First-principles data

compound	space group	functional	elastic shear modulus [GPa]	elastic modulus (E) [GPa]
RuLaCa₂O₆	Pc, monoclinic	r²SCAN	63	164